Crystal & System & Theory & Remark & Overall diffusion barrier along the optimal minimum-energy path (MEP) through the glass, referenced to the lowest-energy site [eV] \\
\hline
amorphous SiBCN (hydrogen content 8 at.%, cell composition Si28B24N54C8H10) & one Xe atom, at one cell's bottleneck, in a ring of 8 Si, 3 B and 11 N atoms, centred 1.71 Å from the nearest atom of the undisturbed glass, closest contact Xe to H 2.51 Å & rev-vdW-DF2 on r²SCAN+rVV10 geometries & not checked against measurements; the glass is a bond-switching model; counted from a lower form of the glass & 3.49 \\
amorphous La2Si2O7 & one H2O molecule, at one cell's bottleneck, in a ring of 2 La, 3 Si and 5 O atoms, centred 1.29 Å from the nearest atom of the undisturbed glass, closest contact H to O 1.82 Å & rev-vdW-DF2 on r²SCAN+rVV10 geometries & not checked against measurements; a learned potential made the glass; bonds of the glass change; for the intact gas, which may also react with the glass; a lower path may be missing; counted from a lower form of the glass & 2.18 \\